Crystal & Case & Method & Remark & Initial-state part of BE(O 1s) − BE(substrate O 1s) [eV] \\
\hline
hydroxylated hexagonal La$_2$O$_3$(0001) with a surface OH concentration of 10.0 × 10¹⁴ cm⁻² & surface O atom (bonded to 3 La, and to Zr of the adsorbate; 0.4 Å below the adsorbate-free surface's top heavy atom) beside the adsorbed product of the step O-Zr(C5H5)(NMe2)2* + H2O → O-Zr(C5H5)(NMe2)(OH)* + HNMe2 (earlier: ZrCp(NMe2)3 binds at O-H and loses NMe2 as HNMe2), adsorbate coverage of 0.83 per nm² & r2SCAN ΔSCF on r2SCAN+rVV10 geometries & its lab check passed, but had no case like this; one of several forms of this termination; the surface is metastable, as it has a lower form; the substrate's O line converged slowly; the product may have lower forms & -0.03 \\